Simulation summary

r²SCAN+rVV10 predicts that AgLaOS [No. 129] has a min. optical phonon freq. of 40 cm⁻¹, a maximum phonon frequency ω_max at Γ (with NAC) of 544 cm⁻¹ and a total width of the hyperbolic bands of 314 cm⁻¹. r²SCAN+rVV10 predicts that PbPrCl5 [P-6m2] has a min. optical phonon freq. of -10 cm⁻¹.